Calculations on an O atom (bonded to Ru, and to Al of the surface) of intact adsorbed RuO4 on F-terminated amorphous Al₂O₃ (7.2 F nm⁻²) (coverage = 0.90/nm2) with r²SCAN on r²SCAN+rVV10 geometries (remark: one small patch, and a learned potential made the glass; the surface is metastable, as it has a lower form; less sure, as electrons probably drifted into a level that the hole pulls down) yield a Bader charge on O in the core-hole state, including the charge of the hole of -0.57 e and an adsorbate Bader electron gain in the core-hole state (overstates charge transfer) of 0.49.
Calculations on Ni (#225) ((110)[001] shear loading, all other σ_ij = 0) with DFT-r2SCAN (remark: past the first instability in PBEsol) yield a true shear stress at a shear strain of 35% of 29.7 GPa.
With HSE06-D3//r²SCAN+rVV10, we obtain for CH₄ on the fluorinated (0001) surface of wurtzite ZnO, bridging F density 5.6 nm⁻² (molecular adsorbate, areal density 0.92 nm⁻²) (remark: not checked against measurements; the slab has an unscreened polarization field) an adsorbate binding energy E_b (more negative = stronger binding) of -0.30 eV.
Calculations on t-phase (P42/nmc) HfO₂ with Mg dopants on 3.12% of cation sites and both compensating (1.56%) and uncompensated (3.12%) vacancies on the O sublattice (stress-free, Hf₃₁MgO₆₁ SQS supercell, one configuration) with DFT-r2SCAN (remark: the same calculation in r2SCAN+rVV10 missed its lab check; the tetragonal cell is distorted, and is tetragonal only on average; the cell is held, and may deform if free; linear only in small fields; functionals disagree widely; the atoms moved further after the cell was relaxed, which leaves some stress) yield a mean static dielectric constant at fixed strain of 43.6, a smallest principal value of ε_r^S (static) of 19.1, an intermediate principal static dielectric constant at constant strain of 36.7 and a largest principal static ε_r at constant strain of 74.9.
Calculations on the gas-phase ion-pair formation e⁻ + MgCp(SiH3) → Mg(SiH3)⁺ + Cp⁻ + e⁻ with ωB97M-V//ωB97X-D3(BJ) (remark: not checked against measurements) yield a reaction threshold energy from thermochemistry at 0 K of 8.25 eV.
With optB88-vdW//rev-vdW-DF2, we obtain for the reaction Ru(cymene)(chd)* → Ru(cyclo[C(CH(CH2)(CH3))CHCHC(CH3)CHCH])(chd)* + H* on Ru(10-15) precovered with 5.9 O per nm² (1.69 nm² cell, chd: 1,3-cyclohexadiene, cymene: p-cymene) (remark: the same calculation in rev-vdW-DF2 missed its lab check on clean surfaces' barriers; the layer rearranges into a higher form than its reference, and a lower one may exist; the search may have missed a lower arrangement of the layer) a transition-state energy referenced to the vapour-phase reactant of -2.56 eV.
With PBEsol on rescaled r²SCAN geometries, we obtain for a freestanding [100]-oriented nanowire, 0.58 nm in diameter, of HfSi₂ (#63) (6 atoms per unit cell, composition Hf₂Si₄) (remark: not checked against measurements) a formation energy per atom relative to the parent bulk crystal at 0 K of 1.613 eV/atom and an effective surface energy γ_eff at 0 K (excess energy per nominal area) of 2.35 J m-2.
With HSE06 on r²SCAN geometries, we obtain for a Ga atom (bonded to 4 O; 2.73 Å from the defect) at interstitial H (charge +1; as a hydroxyl; nearest metals Zn at 2.5 Å, Ga at 2.7 Å, In at 2.8 Å, Zn at 3.0 Å and Zn at 3.1 Å) in In-Ga-Zn oxide (amorphous, 1:3:6 metal atomic ratio) (remark: such values missed their lab check; a learned potential made the glass) a ⁷¹Ga NMR quadrupolar coupling parameter C_Q of 12.9 MHz.
With RPBE on rescaled rev-vdW-DF2 geometries, we obtain for S at one Si site 5.1 Å deep in the Si-terminated C49-TiSi₂(021) slab (axes labelled so that a < c < b) (remark: the same calculation in rev-vdW-DF2 missed its lab check on pure metals; the real surface would probably be partly covered by its own adatoms) an E_sub (S from H₂S(g) − H₂(g), Si to Si(s)) of 1.00 eV.
With r²SCAN-D4//ωB97X-D3(BJ), we obtain for the gas-phase dissociation Ti(NMe2)3(SMe) → Ti(NMe2)3 + SMe (remark: not checked against measurements) a bond dissociation energy at 0 K of 3.46 eV.
With ωB97X-D3(BJ), we obtain for gaseous LaPhCl2⁻ (doublet, rearranged, anion of: dichloro(phenyl)lanthanum) a d_min(La–C) of 2.548 Å and a d_min(La–Cl) of 2.678 Å.
With DFT-r2SCAN, we obtain for Ni-segregated Cu(111)/3C-SiC(-1-1-1) coincidence interface, C-terminated (one solute per 0.72 nm² of interface, lattice-matched at 13:9 surface cells with a 13.9° twist, mismatch strain of -1.4% and -1.4% taken up by SiC) (remark: not checked against measurements; an idealized interface, with no sites tried inside the SiC) a segregation energy at the most stable site, relative to a substitutional site in bulk Cu (negative = favorable segregation) of -0.04 eV.
With r²SCAN+rVV10, we obtain for the reaction Si-OH + CH3OH → Si-OCH3 + H2O of one molecule with one Si-OH bond in SiO₂ glass with six Si atoms per OH group (represented by Si₃₆O₇₅H₆) (at one Si–O–H site with a 115° angle, chosen for a low-energy product, scissile bond 1.62 Å, 4 O on the attacked Si, 1 H and 1 Si on the leaving O) (remark: the glass is a bond-switching model) a zero-point correction ΔE_ZPE for the intact molecule adjacent to the bond before reaction (vs. isolated molecule and pristine glass) of 0.10 eV, a zero-point energy correction to the transition-state energy relative to the free gas and the empty glass of 0.00 eV and a ZPE correction to the reaction energy (relative to the free gas and the empty glass, by-product removed to the gas phase) of -0.05 eV.
Calculations on an In atom (with a share of the trapped electrons; neighbours O at 2.14, 2.20, 2.33, 2.37 and 2.43 Å; nearest metal Zn at 2.90 Å; 1.94 Å from the defect) at an O vacancy (charge 0; the missing O was bonded to 2 In and 2 Zn; nearest metals Zn at 1.7 Å, In at 1.9 Å, In at 2.3 Å, Zn at 2.3 Å and Zn at 2.9 Å) in a-InZnO (In:Zn = 1:5) with HSE06 on r²SCAN geometries (remark: such values missed their lab check, which had only other elements; a learned potential made the glass; it may ionize in a larger cell) yield an indium-115 quadrupolar coupling C_Q of 134 MHz and a η_Q of 0.18.
Calculations on an ordered monolayer of the thiol C4H10S (R-SH → RS* + H*, R = butyl, H* on a surface anion) on bare RuO2(110) (5.1 molecules per nm², 2 per cell) with BEEF-vdW on rev-vdW-DF2 geometries (remark: this kind of calculation missed its lab check; r2SCAN+rVV10's magnetism here may be an artefact; such changes were mostly too negative; without spin, though the layer may be magnetic) yield a ΔΦ of -2.15 eV.
Calculations on the band of the C-H stretch of CH3 bonded to C (mixed with the C-H stretch of CH2 bonded to C and Ga; one mode per cell) at the reacting site after the step O-H* + GaEt3 → O-GaEt2* + C2H6 on hydroxylated monoclinic HfO2(-111), with 2.3 terminal OH and 2.3 bridging OH per nm² (1.3 nm² cell) with rev-vdW-DF2 (remark: the product may have lower forms) yield a bond length averaged over the stretching bonds of 1.104 Å.